Simulation summary

formula	space group	method	calculated smallest vertical gap minus fundamental gap at the TASK level [eV]
Al2GaN3	No. 36	TASK	0.00
Rb4TiO4	P-1	TASK	0.09
CuLaTe2	No. 14	TASK	0.00
GeSe2	No. 137	TASK	0.17